First-principles data

We ran DFT-r2SCAN on N-wollastonite (YSiO2N) (C2/c) and found that its density ρ is 4.18 g/cc, its decomposition energy ΔEd (compound minus competing phases) is 0 meV/atom and its E_coh per atom is 6.73 eV/atom.
When La2Sc2O5 (Imma) is calculated with DFT-r2SCAN, the magnetic moment per atom is 0.00 μB/atom.
When Nb3MoTe2 (P4mm) is calculated with rev-vdW-DF2, the density ρ is 8.24 g/cc, the decomposition energy ΔEd (compound minus competing phases) is 92 meV/atom and the D(EF) is 0.99 per eV per atom.
We ran HSEsol on Ag5MgBeAl5Te12 (P1) and found that its theoretical Eg is 2.20 eV.